First-principles data

amorphous oxide with a metal composition of In:Ga:Zn = 1:1:4, In atom (bonded to 5 O; 3.69 Å from the defect) at an O vacancy holding two H (charge 0; as two H on metals; the missing O was bonded to 2 Ga and 1 Zn; nearest metals Zn at 1.9 Å, Ga at 1.9 Å, Ga at 2.1 Å, Ga at 3.0 Å and Ga at 3.1 Å) | LAK on r2SCAN geometries (remark: such values missed their lab check, which had only other elements; a learned potential made the glass; includes a lasting rearrangement of the glass) | C_Q(¹¹⁵In) -199 MHz
amorphous In-Ga-O with In:Ga = 3:1, In atom (bonded to 6 O at 2.08 to 2.34 Å) (the higher in coupling of 2 such), sample 4, generated by quenching, no defect introduced | r2SCAN with semicore states (remark: such values missed their lab check, which had only other elements; a learned potential made the glass) | C_Q(¹¹⁵In) 166 MHz
amorphous In-Ga-Zn oxide (In:Ga:Zn = 4:1:1), In atom (bonded to 6 O; 3.58 Å from the defect) at an O vacancy holding two H (charge 0; as two H on metals; the missing O was bonded to 3 In and 1 Zn; nearest metals In at 2.1 Å, In at 2.1 Å, In at 2.1 Å, In at 3.3 Å and In at 3.8 Å) | HSE06 on r2SCAN geometries (remark: such values missed their lab check, which had only other elements; a learned potential made the glass; includes a lasting rearrangement of the glass) | C_Q(¹¹⁵In) 131 MHz
amorphous In2O3, In atom (bonded to 5 O; 3.91 Å from the defect) at an O vacancy holding one H (charge +1; as H on metal; the missing O was bonded to 3 In; nearest metals In at 2.1 Å, In at 2.3 Å, In at 3.1 Å, In at 3.7 Å and In at 3.9 Å) | LAK on r2SCAN geometries (remark: such values missed their lab check, which had only other elements; a learned potential made the glass; includes a lasting rearrangement of the glass) | C_Q(¹¹⁵In) -219 MHz
amorphous InGaZnO4 of low density (4.75 g/cm³), In atom (bonded to 5 O; 3.81 Å from the defect) at an O vacancy holding two H (charge 0; as two H on metals; the missing O was bonded to 2 In and 1 Zn; nearest metals In at 2.1 Å, In at 2.5 Å, Zn at 2.5 Å, Zn at 2.6 Å and Zn at 3.7 Å) | r²SCAN (remark: such values missed their lab check, which had only other elements; a learned potential made the glass) | C_Q(¹¹⁵In) 227 MHz | asymmetry parameter η of the electric field gradient tensor 0.75
amorphous In-Zn-O with In:Zn = 1:5, In atom (bonded to 6 O at 2.09 to 2.25 Å), sample 1, generated by quenching, no defect introduced | r²SCAN (remark: such values missed their lab check, which had only other elements; a learned potential made the glass) | C_Q(¹¹⁵In) -85 MHz | asymmetry parameter η of the electric field gradient tensor 0.59
amorphous In-Ga-Zn oxide (In:Ga:Zn = 10:1:1), In atom (bonded to 6 O; 2.82 Å from the defect) at interstitial H (charge -1; as H on metal; nearest metals In at 1.8 Å, In at 2.1 Å, In at 2.8 Å, In at 2.8 Å and In at 2.8 Å) | r²SCAN (remark: such values missed their lab check, which had only other elements; a learned potential made the glass; usually not the lowest form at this charge) | C_Q(¹¹⁵In) 127 MHz | asymmetry parameter η of the electric field gradient tensor 0.48
amorphous oxide with a metal composition of In:Ga:Zn = 5:1:3, In atom (with a share of the trapped electrons; neighbours O at 2.10, 2.23 and 2.26 Å; nearest metal Zn at 2.55 Å; 2.17 Å from the defect) at an O vacancy holding one H (charge -1; as H on metal; the missing O was bonded to 2 In, 1 Ga and 1 Zn; nearest metals Ga at 2.0 Å, In at 2.2 Å, In at 2.2 Å, Zn at 2.3 Å and In at 3.4 Å) | r²SCAN (remark: such values missed their lab check, which had only other elements; a learned potential made the glass; it may ionize in a larger cell; metals trap two of the electrons, and in HSE06 such forms are almost never as stable as charge +1) | C_Q(¹¹⁵In) -415 MHz | asymmetry parameter η of the electric field gradient tensor 0.41
amorphous In-Ga-Zn oxide (In:Ga:Zn = 3:1:2), In atom (bonded to 6 O at 2.06 to 2.32 Å), defect-free, quenched sample 7 | HSE06 on r2SCAN geometries (remark: such values missed their lab check, which had only other elements; a learned potential made the glass; the sign means little, as η is near 1) | C_Q(¹¹⁵In) 227 MHz
amorphous oxide with a metal composition of In:Ga:Zn = 1:3:2, In atom (bonded to 5 O at 2.05 to 2.25 Å), sample 3, generated by quenching, no defect introduced | r²SCAN (remark: such values missed their lab check, which had only other elements; a learned potential made the glass) | C_Q(¹¹⁵In) -231 MHz | asymmetry parameter η of the electric field gradient tensor 0.28
amorphous In-Ga oxide (In:Ga = 2:1), In atom (bonded to 5 O; 3.28 Å from the defect) at interstitial H (charge -1; as a hydroxyl; nearest metals Ga at 2.4 Å, In at 2.7 Å, In at 2.8 Å, In at 2.8 Å and In at 3.2 Å) | r²SCAN (remark: such values missed their lab check, which had only other elements; a learned potential made the glass; it may ionize in a larger cell; metals trap two of the electrons, and in HSE06 such forms are almost never as stable as charge +1) | C_Q(¹¹⁵In) 258 MHz | asymmetry parameter η of the electric field gradient tensor 0.87
amorphous In-Ga-O with In:Ga = 1:1, In atom (bonded to 5 O at 2.07 to 2.31 Å), sample 3, generated by quenching, no defect introduced | r2SCAN with semicore states (remark: such values missed their lab check, which had only other elements; a learned potential made the glass; the sign means little, as η is near 1) | C_Q(¹¹⁵In) 369 MHz
amorphous In-Zn-O with In:Zn = 1:3, In atom (with a share of the trapped electrons; neighbours O at 2.13, 2.25, 2.25 and 2.27 Å; nearest metal Zn at 2.70 Å; 4.24 Å from the defect) at interstitial H (charge -1; as a hydroxyl; nearest metals Zn at 2.2 Å, Zn at 2.3 Å, In at 2.5 Å, In at 2.6 Å and In at 2.6 Å) | LAK on r2SCAN geometries (remark: such values missed their lab check, which had only other elements; a learned potential made the glass; it may ionize in a larger cell; metals trap two of the electrons, and in HSE06 such forms are almost never as stable as charge +1; includes a lasting rearrangement of the glass; the sign means little, as η is near 1) | C_Q(¹¹⁵In) -257 MHz | asymmetry parameter η of the electric field gradient tensor 0.90
amorphous In-Ga-Zn oxide (In:Ga:Zn = 4:2:3), In atom (bonded to 5 O at 2.09 to 2.56 Å), defect-free, quenched sample 2 | r2SCAN with semicore states (remark: such values missed their lab check, which had only other elements; a learned potential made the glass; the sign means little, as η is near 1) | C_Q(¹¹⁵In) 188 MHz
amorphous oxide with a metal composition of In:Ga:Zn = 3:1:1, In atom (bonded to 6 O; 3.81 Å from the defect) at interstitial H (charge +1; as a hydroxyl; nearest metals Zn at 2.4 Å, In at 2.6 Å, Ga at 2.7 Å, In at 3.1 Å and In at 3.1 Å) | HSE06 on r2SCAN geometries (remark: such values missed their lab check, which had only other elements; a learned potential made the glass) | C_Q(¹¹⁵In) 115 MHz
amorphous In-Ga-Zn oxide (In:Ga:Zn = 2:1:2), In atom (bonded to 5 O; to 6 O without the defect; 2.50 Å from the defect) at an O vacancy holding one H (charge +1; as H on metal; the missing O was bonded to 3 In and 1 Ga; nearest metals Ga at 1.9 Å, In at 2.2 Å, In at 2.4 Å, In at 2.5 Å and Ga at 3.4 Å) | r²SCAN (remark: such values missed their lab check, which had only other elements; a learned potential made the glass) | C_Q(¹¹⁵In) -189 MHz | asymmetry parameter η of the electric field gradient tensor 0.80
amorphous oxide with a metal composition of In:Ga:Zn = 2:2:1, In atom (bonded to 5 O at 2.09 to 2.27 Å) (the lower in coupling of 2 such), sample 7, generated by quenching, no defect introduced | LAK on r2SCAN geometries (remark: such values missed their lab check, which had only other elements; a learned potential made the glass) | C_Q(¹¹⁵In) -148 MHz
amorphous oxide with a metal composition of In:Ga:Zn = 2:1:1, In atom (bonded to 5 O; 3.72 Å from the defect) at an O vacancy holding one H (charge +1; as H on metal; the missing O was bonded to 3 In and 1 Ga; nearest metals In at 2.0 Å, Ga at 2.0 Å, In at 2.7 Å, In at 3.3 Å and Ga at 3.6 Å) | LAK on r2SCAN geometries (remark: such values missed their lab check, which had only other elements; a learned potential made the glass) | C_Q(¹¹⁵In) 170 MHz
amorphous oxide with a metal composition of In:Ga:Zn = 1:1:2, In atom (bonded to 5 O; 3.63 Å from the defect) at interstitial H (charge -1; as a hydroxyl; nearest metals Ga at 2.5 Å, Zn at 2.8 Å, In at 2.9 Å, Ga at 3.0 Å and Zn at 3.3 Å) | LAK on r2SCAN geometries (remark: such values missed their lab check, which had only other elements; a learned potential made the glass; metals trap two of the electrons, and in HSE06 such forms are almost never as stable as charge +1; includes a lasting rearrangement of the glass) | C_Q(¹¹⁵In) 364 MHz
amorphous In-Ga-O with In:Ga = 1:2, In atom (bonded to 6 O at 2.11 to 2.38 Å), sample 2, generated by quenching, no defect introduced | HSE06 on r2SCAN geometries (remark: such values missed their lab check, which had only other elements; a learned potential made the glass; the sign means little, as η is near 1) | C_Q(¹¹⁵In) -173 MHz
amorphous In-Zn-O with In:Zn = 5:1, In atom (bonded to 6 O at 2.07 to 2.33 Å), sample 1, generated by quenching, no defect introduced | r²SCAN (remark: such values missed their lab check, which had only other elements; a learned potential made the glass) | C_Q(¹¹⁵In) 336 MHz | asymmetry parameter η of the electric field gradient tensor 0.47